First-principles data

BiSb2ScSe2Te4, two-dimensional structure
functional: SCAN
remark: doubtful
ionization potential: 5.6 eV

Sb2SnTe4, two-dimensional structure
functional: GGA-PBEsol
ionization potential: 5.0 eV